Q: What does rev-vdW-DF2 give for Al(CH<sub>3</sub>)<sub>3</sub> on RuAl(100), Al termination, precovered with 3.1 (Cp) per nm² (1.61 nm² cell)?
A: The net QTAIM charge on the adsorbate is -0.02 e, the adsorbate-induced work function change is 0.34 eV and the highest harmonic wavenumber of the adsorbate is 2996 cm-1.

Task: estimate the PW6B95-D3(BJ)//ωB97X-D3(BJ) result for the post-reactive complex for Rh(C<sub>2</sub>H<sub>5</sub>)Cl<sub>2</sub> + Zn(C<sub>2</sub>H<sub>5</sub>)<sub>2</sub> → Rh(C<sub>2</sub>H<sub>5</sub>)<sub>2</sub>Cl + Zn(C<sub>2</sub>H<sub>5</sub>)Cl (ligand exchange, gas phase) (singlet) (remark: not checked against measurements; a ground state's spin is unsure).
Answer: ΔH(298 K) relative to separated reactants -243.4 kJ mol⁻¹

Q: What does PBEsol at r²SCAN's lattice give for C on As's site next to Te on As's site in zinc-blende AlAs (space group F-43m) (charge 0, Cs symmetry) (remark: further local modes may be missing)?
A: The ⟨d(C–Al)⟩ (defect C, 4 neighbors, 64-site cell, 1 k-point) is 2.016 angstrom.

Q: What does DD-RSH-CAM give for Nb substituting for Si (Nb<sub>Si</sub>) in Si<sub>2</sub>CN<sub>4</sub> (space group Aea2, #41) (remark: less sure for a partly filled d or f shell; a charge may not be stable; the carriers may be the host's own; this method missed its lab check)?
A: The E(1-/2-) - E<sub>VBM</sub> is 6.59 eV, the E<sub>CBM</sub> - E(1-/2-) is 0.87 eV, the E(2-/3-) - E<sub>VBM</sub> is 6.67 eV and the E<sub>CBM</sub> - E(2-/3-) is 0.79 eV.

Task: estimate the r2SCAN meta-GGA result for an O atom (bonded to 1 In, 1 Ga and 1 Zn; 3.25 Å from the defect) at an O vacancy (charge 0; the missing O was bonded to 3 In and 1 Ga; nearest metals In at 1.9 Å, In at 2.1 Å, In at 2.3 Å, Ga at 2.9 Å and Zn at 3.3 Å) in amorphous In-Ga-Zn oxide (In:Ga:Zn = 3:1:2) (remark: not checked against measurements; a learned potential made the glass; with the core hole its sign may differ).
Answer: initial-state O 1s core-level shift (CLS) from the mean O binding energy in the defect-free film -0.41 eV and initial-state ΔBE(O 1s) vs. the same atom without the defect 0.08 eV

Task: estimate the HSE06 hybrid DFT result for the Y-Y pair (Y<sub>Hf</sub>–Y<sub>Hf</sub>) in HfO<sub>2</sub> (space group Pca2<sub>1</sub>, #29) (in its lowest form at each charge) (remark: the pair may not be bound; its two charges lie on unlike sites or axes; not checked against measurements).
Answer: Fermi level above E<sub>V</sub> at which the stable charge state changes between 0 and -2, for a hydrostatic volume change of -1.5% 0.791 eV, Fermi level above E<sub>V</sub> at which the stable charge state changes between 0 and -2, for a hydrostatic volume change of +1.5% 0.859 eV, defect level E(0/-2) − E<sub>v</sub>, (001) biaxial strain of -2% 0.760 eV, defect level E(0/-2) − E<sub>v</sub>, (001) biaxial strain of +2% 0.881 eV, Fermi level above E<sub>V</sub> at which the stable charge state changes between 0 and -2, at -1% strain under uniaxial stress along [100] 0.811 eV and Fermi level above E<sub>V</sub> at which the stable charge state changes between 0 and -2, at +1% strain under uniaxial stress along [100] 0.837 eV

Q: What does HSEsol give for Se substituting for O (Se<sub>O</sub>) in ZnO (in its lowest form at each charge) (remark: not checked against measurements)?
A: The lowest principal elastic dipole moment at charge +2 and E<sub>F</sub> = E<sub>v</sub> (positive sign: defect expands the lattice) is 13.2 eV, the elastic dipole P<sub>mid</sub> (intermediate eigenvalue, positive for outward expansion of the crystal), charge +2, E<sub>F</sub> = VBM is 23.8 eV and the largest elastic dipole eigenvalue at charge +2, Fermi energy at the valence-band maximum (positive if the lattice expands) is 25.9 eV.

Q: What does HSE06 hybrid DFT give for Sn on Ga's site next to Zn on Ga's site in InGaZnO4 (space group P2/m) (Ga and Zn ordered in rows, charge +1, spin 1/2, about C1 symmetry, nucleus: Ga with 5 O at 1.85 to 2.15 Å, 1.94 Å from the atom with the most spin)?
A: The nuclear quadrupole coupling constant (NQCC) of gallium-69 is 19.3 MHz, the η is 0.85, the N↑ − N↓ in the atom's Voronoi cell is -0.011 electrons, the s-projected spin magnetization within the atom's PAW sphere is -0.004 electrons, the PAW-sphere p spin population of the atom is -0.009 electrons and the d contribution to the site's PAW-sphere spin magnetisation is -0.001 electrons.